r²SCAN gives TaNbCuAl3 in R3m, No. 160 (+1% uniaxial strain along [1-100]) a mean transverse strain of -0.175 %.
r²SCAN gives ordered AlP0.75As0.25 in Amm2, No. 38 a mean electron mass of 0.31 electron masses.